{"compound": "amorphous InGaZnO4 of low density (5.24 g/cm³)", "system": "O atom (bonded to 2 In and 2 Zn at 1.99 to 2.16 Å), defect-free, quenched sample 2", "method": "HSE06 on r²SCAN geometries", "remark": "such values missed their lab check; a learned potential made the glass", "nuclear quadrupole coupling constant C_Q of ¹⁷O [MHz]": -2.75}
{"compound": "amorphous In-Ga-Zn oxide (In:Ga:Zn = 5:1:6)", "system": "O atom (bonded to 1 In and 3 Zn; 2.97 Å from the defect) at an O vacancy (charge 0; the missing O was bonded to 1 In, 1 Ga and 2 Zn; nearest metals Ga at 1.5 Å, In at 2.0 Å, Zn at 2.1 Å, Zn at 2.8 Å and Zn at 2.9 Å)", "method": "LAK on r²SCAN geometries", "remark": "such values missed their lab check; a learned potential made the glass", "nuclear quadrupole coupling constant C_Q of ¹⁷O [MHz]": 3.32}
{"compound": "amorphous In-Ga-Zn oxide (In:Ga:Zn = 1:1:4)", "system": "O atom (bonded to 3 In; to 3 In and 1 Zn without the defect; 2.95 Å from the defect) at interstitial H (charge +1; as a hydroxyl; nearest metals In at 2.5 Å, Zn at 2.5 Å, Zn at 2.5 Å, Zn at 2.7 Å and In at 2.8 Å)", "method": "r²SCAN", "remark": "such values missed their lab check; a learned potential made the glass; includes a lasting rearrangement of the glass", "nuclear quadrupole coupling constant C_Q of ¹⁷O [MHz]": 4.07, "η_Q": 0.22}
{"compound": "a-In–Ga–Zn–O with cation ratio In:Ga:Zn = 3:1:1", "system": "O atom (bonded to 1 In, 1 Ga and 1 Zn at 1.81 to 2.20 Å), defect-free, quenched sample 2", "method": "HSE06 on r²SCAN geometries", "remark": "such values missed their lab check; a learned potential made the glass", "nuclear quadrupole coupling constant C_Q of ¹⁷O [MHz]": -3.69}
{"compound": "a-InZnO (In:Zn = 1:3)", "system": "O atom (bonded to 2 In and 2 Zn at 1.97 to 2.18 Å) (the higher in coupling of 2 such), defect-free, quenched sample 3", "method": "LAK on r²SCAN geometries", "remark": "such values missed their lab check; a learned potential made the glass", "nuclear quadrupole coupling constant C_Q of ¹⁷O [MHz]": 3.02}
{"compound": "Ga2O3 with an amorphous structure", "system": "O atom (bonded to 3 Ga at 1.86 to 1.94 Å) (the 3rd highest in coupling of 3 such), defect-free, quenched sample 2", "method": "LAK on r²SCAN geometries", "remark": "such values missed their lab check; a learned potential made the glass", "nuclear quadrupole coupling constant C_Q of ¹⁷O [MHz]": 5.35}
{"compound": "a-In–Ga–Zn–O with cation ratio In:Ga:Zn = 1:3:2", "system": "O atom (bonded to 1 In, 1 Ga and 1 Zn; 3.39 Å from the defect) at an O vacancy (charge 0; the missing O was bonded to 2 In, 1 Ga and 1 Zn; nearest metals In at 1.4 Å, Ga at 1.6 Å, In at 2.5 Å, Zn at 2.6 Å and Ga at 3.7 Å)", "method": "LAK on r²SCAN geometries", "remark": "such values missed their lab check; a learned potential made the glass", "nuclear quadrupole coupling constant C_Q of ¹⁷O [MHz]": 4.63}
{"compound": "a-In–Ga–Zn–O with cation ratio In:Ga:Zn = 10:1:1", "system": "O atom (bonded to 2 In and 1 Ga; 2.78 Å from the defect) at an O vacancy holding one H (charge -1; as H on metal; the missing O was bonded to 3 In; nearest metals In at 2.1 Å, In at 2.1 Å, In at 3.1 Å, In at 3.6 Å and Ga at 3.7 Å)", "method": "HSE06 on r²SCAN geometries", "remark": "such values missed their lab check; a learned potential made the glass; it may ionize in a larger cell; metals trap two of the electrons, and in HSE06 such forms are almost never as stable as charge +1; includes a lasting rearrangement of the glass", "nuclear quadrupole coupling constant C_Q of ¹⁷O [MHz]": 5.85}
{"compound": "a-In–Ga–Zn–O with cation ratio In:Ga:Zn = 1:1:2", "system": "O atom (bonded to 2 Ga and 2 Zn at 1.87 to 2.07 Å), defect-free, quenched sample 6", "method": "r²SCAN", "remark": "such values missed their lab check; a learned potential made the glass", "nuclear quadrupole coupling constant C_Q of ¹⁷O [MHz]": -3.49, "η_Q": 0.75}